Simulation summary

When the reaction Ru(chd)* → Ru* + chd* on Al-terminated RuAl(100) precovered with 9.3 Al per nm² (1.07 nm² cell, chd: 1,3-cyclohexadiene) is calculated with optB88-vdW//rev-vdW-DF2 (remark: this method puts whole depositions too far uphill), the ΔE_rxn (species adsorbed separately) is 0.71 eV.